r2SCAN+rVV10 run on C7H5Br2O2Re (P21/m) finished: energy separation ΔE to the next valence band = 0.00 eV
r²SCAN run on CuYOS (Pmmn, No. 59) finished: energy separation ΔE to the next valence band = 0.23 eV
r2SCAN+rVV10 run on SnAu2Cs2S4 (Fddd, No. 70) finished: energy separation ΔE to the next valence band = 0.00 eV
r²SCAN run on WCaBa2N4 (Pmmn, No. 59) finished: energy separation ΔE to the next valence band = 0.22 eV
r2SCAN+rVV10 run on Re2CaO8 (P-3m1, No. 164) finished: energy separation ΔE to the next valence band = 0.00 eV
r2SCAN+rVV10 run on C10H14NO5P (P21, No. 4) finished: energy separation ΔE to the next valence band = 0.00 eV
r2SCAN+rVV10 run on C29H29NO8S2 (P1) finished: energy separation ΔE to the next valence band = 0.00 eV
r2SCAN+rVV10 run on K2NdTbSe4 (P2/m) finished: energy separation ΔE to the next valence band = 0.00 eV
r2SCAN+rVV10 run on GeBi2Po4 (R-3m) finished: energy separation ΔE to the next valence band = 0.24 eV
r²SCAN run on NaGeTaO5 (C2/c, No. 15) finished: energy separation ΔE to the next valence band = 0.01 eV
r²SCAN run on Cs3SrCu2S7C7N7 (I-42m, No. 121) finished: energy separation ΔE to the next valence band = 0.00 eV
r²SCAN run on Cu3YS3 (R-3, No. 148) finished: energy separation ΔE to the next valence band = 0.00 eV